Task: estimate the r²SCAN result for the Σ9 (5 5 11)/(1 1 13)[1-10] asymmetric tilt grain boundary in fcc Ir.
Answer: nearest-neighbor Ir-Ir distance (shortest) 2.57 Å